According to rev-vdW-DF2 on r2SCAN+rVV10 geometries, one triplet O2 molecule in Nb2O5 glass (at the minimum-energy site of one simulation cell, centre 2.83 Å from the closest atom of the guest-free glass, closest contact O···Nb = 2.82 Å) (remark: not checked against measurements; a learned potential made the glass; the search can miss sites where the gas takes an electron or reacts) has an insertion energy (from the gas phase, negative when bound) of -0.30 eV.

According to optB86b-vdW on r2SCAN geometries, the Ca_Ni defect in cubic NiAl in Pm-3m (chemical-potential range limited by precipitation of the pure elements or by vacancies forming spontaneously, without other compounds as competing phases) (remark: not checked against measurements; may not be converged with the cell's size) has a dissolution energy of Ca from bulk Ca (Ni-rich) of 3.74 eV and a dissolution energy of Ca from bulk Ca (Al-rich) of 2.67 eV.

According to r²SCAN, the Be_Ti defect in cubic TiC in Fm-3m (chemical-potential range limited by precipitation of the pure elements or by vacancies forming spontaneously, without other compounds as competing phases) (remark: not checked against measurements) has a dissolution energy of Be from bulk Be (Ti-rich) of 4.04 eV and a dissolution energy of Be from bulk Be (C-rich) of 3.24 eV.

According to r²SCAN, an additional ruthenium atom in the amorphous WO3 matrix (net charge +4, Fermi energy at midgap, cell average over ground-state sites) (remark: not checked against measurements; a learned potential made the glass; the glass settled further in some cells) has an incorporation energy with respect to bulk Ru of -1.52 eV and a formation energy with μ_Ru set to the energy of an isolated Ru atom of -7.79 eV.

At the PBEsol on r2SCAN geometries level, the Sn_i defect in hexagonal TiB2 in P6/mmm (remark: not checked against measurements; may not be converged with the cell's size; it pushes an atom of B off its site) shows an E_sol(Sn) vs. bulk Sn of 13.67 eV.

At the PBEsol on r2SCAN geometries level, an additional tungsten atom in the amorphous Si4O5N2 matrix (net charge +3, Fermi energy at midgap, cell average over ground-state sites) (remark: not checked against measurements; a learned potential made the glass) shows an incorporation energy with respect to bulk W of 8.39 eV and a formation energy with μ_W set to the energy of an isolated W atom of -0.76 eV.

At the PBEsol on r2SCAN geometries level, an extra La atom in amorphous W39Si23N38 (relaxed from the largest voids, mean over sites) (remark: not checked against measurements; a learned potential made the glass; the glass settled further at some sites; an estimate, as the glass settled further at some sites) shows an incorporation energy with respect to bulk La of -2.45 eV.

At the r²SCAN level, the Ca_Nb defect in tetragonal NbAl3 in I4/mmm (remark: not checked against measurements) shows a dissolution energy of Ca with elemental bulk Ca and Nb as reference states of 2.82 eV.

According to r2SCAN+rVV10 on rescaled r2SCAN geometries, Cl trapped at a vacancy of B in ZrB2 in P6/mmm (Cl next to 3 B and 6 Zr, including the vacancy's formation, Cl taken from Cl2 gas, removed B referred to the pure element) (remark: not checked against measurements) has an energy of solution ΔE_sol (ZPE not included) of 7.69 eV and a heat of solution with the ZPE correction calculated in r2SCAN of 7.71 eV.

At the optB86b-vdW on r2SCAN geometries level, the K_Zr defect in orthorhombic ZrSi2 in Cmcm (remark: not checked against measurements) shows a dissolution energy of K with elemental bulk K and Zr as reference states of 4.72 eV.

At the PBEsol on r2SCAN geometries level, the Y_Si defect in cubic Mo3Si in Pm-3n (remark: not checked against measurements) shows a dissolution energy of Y with elemental bulk Y and Si as reference states of 4.48 eV.

According to HSE06 on r2SCAN geometries, an additional silver atom in the amorphous Al2O3 matrix (net charge -1, Fermi energy at midgap, cell average over ground-state sites) (remark: not checked against measurements; a learned potential made the glass; the glass settled further in some cells) has a formation energy with μ_Ag set to the energy of an isolated Ag atom of 1.73 eV.